Calculated properties

According to r2SCAN, a (110) slab of intermetallic CaMgAuIn (slab thickness of about 12 Å, indexed in the ordered cell, In atoms nearest the surface replaced with Cd) (remark: doubtful) has an electronic density of states near the Fermi level (within about 0.2 eV) of 0.557 states/eV per atom.